First-principles data

Co2PtNi8 intermetallic [#12], (001)-oriented surface, 10.7 Å slab | EAM (force field) | surface energy 2.3 J/m²
ZnSrOTe [#186], (11-20)-oriented surface, 4.2 Å slab | N12 | electron affinity 2.0 eV
hafnium titanium germanide HfTiGe [#129], Zr_Hf, on 1 of 8 sublattice sites | DFT-PBEsol | density of states within about 0.4 eV of the Fermi level 0.768 states/eV per atom
WMoCrC3 [P3m1], (11-20) surface, 7.1 Å film | DFT (r2SCAN) | work function 4.4 eV